Calculated properties

1. NH2 adsorbed on Ru(0001) precovered with hexafluoroacetylacetonate at 1.3 per nm², 1.59 nm² cell, hfac: hexafluoroacetylacetonate: r2SCAN+rVV10//rev-vdW-DF2 (remark: the same calculation in rev-vdW-DF2 missed its lab check on clean surfaces; the clean surface's cell may differ in width) adsorption energy relative to that on the clean surface (positive = destabilized) -0.04 eV